HSE06 run on zinc(II) oxide, substitutional rhodium impurity at the zinc site (Rh_Zn), charge 0, spin 3/2, about C3v symmetry, nucleus: Zn with 4 O at 1.96 to 1.98 Å, 3.24 Å from the atom with the most spin, mean of 3 alike finished: zinc-67 nuclear quadrupole coupling constant (NQCC) = 3.16 MHz, electric field gradient asymmetry parameter = 0.36, Voronoi spin population of the atom = 0.002 electrons, s-projected spin magnetization within the atom's PAW sphere = -0.001 electrons, d-orbital spin population in the atom's PAW sphere = 0.002 electrons